| formula | symmetry | case | functional | remark | isotropic component of the ¹⁷⁷Hf hyperfine tensor [MHz] | ¹⁷⁷Hf anisotropic hyperfine parameter b (A∥ = a + 2b) [MHz] |
|---|---|---|---|---|---|---|
| monoclinic HfO<sub>2</sub> | No. 14 | point defect Os<sub>Hf</sub>, charge -3, spin 1/2, about C1 symmetry, nucleus: Hf with 7 O at 2.06 to 2.32 Å and 1 Os at 2.62 Å, 2.62 Å from the atom with the most spin | PBEsol on HSE06 geometries | hardly checked against measurements for such a metal; this charge is never the stable one; the isotropic part lacks core polarization | -7.63 | -0.54 |